Simulation summary

the aqueous oxidation of the Ga-As bond of Ga(OH)2(H2O)-AsH2 (a cluster model of GaAs) by HO2⁻, 3 further explicit waters, etchant at 1 mol/L, multistep oxidation by ωB97M-V/C-PCM//B3LYP-D4 (remark: this method missed its lab check; includes the metal's uptake of water; the metal may hold too few waters) → Gibbs energy of the fourth transition state relative to the separated reactants (Ga-As breaks and 2 H transfers, 25 °C) -253.5 kJ/mol
Si–N bond-breaking reaction between H$_2$F$_3$⁻ and a cluster mimicking silicon nitride (Si(NHSiH$_3$)(NH$_2$)$_2$-NHSiH$_3$) under aqueous conditions, 3 added explicit waters, c(etchant) = 1 mol/L, along the associative path by ωB97M-V/C-PCM//B3LYP-D4 (remark: this method missed its lab check; in ωB97M-V/SMD it lies below a neighboring minimum, so is no barrier from that side) → Gibbs energy of the fourth transition state relative to the separated reactants (H transfer, 25 °C) -20.6 kJ/mol
HF$_2$⁻-mediated Si–O bond scission in aqueous SiF$_3$-OAl(OH)$_2$(H$_2$O) (a molecular model of aluminum silicate), 3 added explicit waters, c(etchant) = 1 mol/L, along the associative path by PBE0-D3(BJ)/SMD//B3LYP-D4 (remark: this method missed its lab check; includes the metal's uptake of water; the metal may hold too few waters; forms with a further bridge, which can be much lower, were left out) → Gibbs energy of the fourth transition state relative to the separated reactants (Si-O breaks, 25 °C) -6.4 kJ/mol, Gibbs energy of the product complex relative to the separated reactants (25 °C) -25.6 kJ/mol
breaking of the In–P bond in the InP model compound In(OH)$_2$(H$_2$O)-PH$_2$ by ethanoic acid under aqueous conditions, 3 additional explicit water molecules, 1 M etchant, pathway in which the metal first binds the incoming group by LC-ωPBE-D3(BJ)/SMD//B3LYP-D4 (remark: this method missed its lab check; includes the metal's uptake of water; the metal may hold too few waters) → Gibbs energy of the fourth transition state relative to the separated reactants (In-O breaks, 25 °C) -4.2 kJ/mol, Gibbs energy of the fourth intermediate relative to the separated reactants (with the bond whole and a new group other than water on the metal, 25 °C) -11.8 kJ/mol, Gibbs energy of the fifth transition state relative to the separated reactants (In-P breaks, 25 °C) -3.5 kJ/mol, Gibbs energy of the product complex relative to the separated reactants (25 °C) -16.5 kJ/mol
H$_2$O$_2$-induced oxidation in water of the Ge–Sn linkage in a GeF$_3$–SnH$_3$ cluster representing GeSn, microsolvated by 3 additional H2O, c(etchant) = 1 mol/L, oxidation in multiple steps by r2SCAN-D4/SMD//B3LYP-D4 (remark: this method missed its lab check) → Gibbs energy of the fourth transition state relative to the separated reactants (Ge-O forms and O-O breaks, 25 °C) 52.3 kJ/mol
HF$_2$⁻ attack on a Si(OSiH$_3$)F$_2$-OSiH$_3$ cluster representing SiO$_2$ with Si–O bond rupture in aqueous medium, 2 added explicit waters, c(etchant) = 1 mol/L, along the associative path by ωB97M-V/SMD//B3LYP-D4 (remark: this method missed its lab check) → Gibbs energy of the fourth transition state relative to the separated reactants (Si-O breaks, 25 °C) 1.9 kJ/mol, Gibbs energy of the product complex relative to the separated reactants (25 °C) -12.7 kJ/mol
water attack on cluster-modeled SiO$_2$ (SiF$_3$-OSi(OH)$_3$) with Si-O bond rupture in aqueous solution, pure water, 6 explicit water molecules added, via the associative pathway by r2SCAN-D4/SMD//B3LYP-D4 (remark: this method missed its lab check; the vibrations don't confirm a saddle) → Gibbs energy of the fourth transition state relative to the separated reactants (Si-O breaks, 25 °C) 10.8 kJ/mol
aqueous HO$_2$⁻ etch step that breaks the Zr-O bond of the ZrO$_2$ model cluster Zr(OH)$_3$-OZr(OH)$_3$ but not the etchant's O-O bond, 3 additional explicit water molecules, 1 M etchant, pathway in which the metal first binds the incoming group by ωB97M-V/C-PCM//B3LYP-D4 (remark: this method missed its lab check; includes the metal's uptake of water; the metal may hold too few waters; forms with a further bridge, which can be much lower, were left out) → Gibbs energy of the fourth transition state relative to the separated reactants (Zr-O breaks, 25 °C) -149.6 kJ/mol, Gibbs energy of the product complex relative to the separated reactants (25 °C) -154.9 kJ/mol
Si-N bond scission by aqueous HF in SiF$_3$-NHSiH$_3$ (a model cluster for Si3N4), 2 added explicit waters, c(etchant) = 1 mol/L, along the associative path by LC-ωPBE-D3(BJ)/SMD//B3LYP-D4 (remark: this method missed its lab check; no saddle was found, so a constrained structure stands in for it) → Gibbs energy of the fourth transition state relative to the separated reactants (Si-N breaks, 25 °C) -1.9 kJ/mol
Si-N bond scission by aqueous HF in Si(NHSiH$_3$)F$_2$-NHSiH$_3$ (a model cluster for Si3N4), 3 added explicit waters, c(etchant) = 1 mol/L, along the associative path by r2SCAN-D4/SMD//B3LYP-D4 (remark: this method missed its lab check) → Gibbs energy of the fourth transition state relative to the separated reactants (Si-N breaks, 25 °C) 2.5 kJ/mol
aqueous HO$_2$⁻ etch step that breaks the Si-O bond of the SiO$_2$ model cluster Si(OH)F$_2$-OSi(OH)$_3$ but not the etchant's O-O bond, 3 added explicit waters, c(etchant) = 1 mol/L, along the associative path by LC-ωPBE-D3(BJ)/SMD//B3LYP-D4 (remark: this method missed its lab check; in ωB97M-V/SMD it lies below a neighboring minimum, so is no barrier from that side) → Gibbs energy of the fourth transition state relative to the separated reactants (Si-O breaks, 25 °C) 6.4 kJ/mol
SiF₃-NHSi(OH)₃ + H2O reaction in aqueous solution (Si–N cleavage, silicon nitride cluster model), model with 3 extra explicit waters, reacting associatively in pure water by r2SCAN-D4/SMD//B3LYP-D4 (remark: this method missed its lab check; no saddle was found, so a constrained structure stands in for it) → Gibbs energy of the fourth transition state relative to the separated reactants (Si-N breaks, 25 °C) -21.5 kJ/mol